One impact of a neutral 50 eV Ar atom on rearranged form of amorphous SiO2 with F (incident at 30° from the normal, on a line that passes 1.22 Å from F at the top and 0.88 Å from O 3.1 Å below the top, slab at 0 K, depths below the host's highest atom, negative above it) was studied in r²SCAN molecular dynamics (remark: one trajectory, not a mean; a learned potential made the glass), where its depth of the projectile at t = 0.8 fs equals -3.09 Å, its depth of the projectile at t = 5 fs equals -2.53 Å, its depth of the projectile at t = 9.2 fs equals -1.97 Å, its depth of the projectile at t = 13.5 fs equals -1.42 Å, its depth of the projectile at t = 18.2 fs equals -0.91 Å and its depth of the projectile at t = 23 fs equals -0.46 Å.
One impact of a neutral 25 eV Br atom on monoclinic-phase HfO2(-111) without adsorbates (incidence ⊥ surface, O 0.80 Å off the incident axis at depth 1.2 Å, Hf 1.59 Å off it at depth 1.2 Å, slab T = 0 K, depth from the top host atom (+ below, − above)) was studied in r²SCAN molecular dynamics (remark: one trajectory, not a mean), where its depth of the projectile at t = 46.7 fs equals 0.21 Å, its depth of the projectile at t = 58.6 fs equals 0.62 Å, its depth of the projectile at t = 123.7 fs equals 1.13 Å, its depth of the projectile at t = 192.7 fs equals 0.08 Å, its depth of the projectile at t = 279.2 fs equals -1.54 Å and its depth of the projectile at t = 362.5 fs equals -1.86 Å.
Within r²SCAN molecular dynamics, one impact of a neutral 25 eV Ar atom on rearranged form of bare β-Si3N4(0001) (incident along the normal, on a line that passes 0.67 Å from N 0.5 Å below the top and 1.64 Å from Si 0.9 Å below the top, slab at 0 K, depths below the host's highest atom, negative above it) (remark: one trajectory, not a mean) is found to have a depth of the projectile at t = 1.2 fs of -2.82 Å, a depth of the projectile at t = 7.1 fs of -2.17 Å, a depth of the projectile at t = 13.1 fs of -1.52 Å, a depth of the projectile at t = 19.7 fs of -0.89 Å, a depth of the projectile at t = 21.2 fs of -0.76 Å and a depth of the projectile at t = 29.4 fs of -0.26 Å.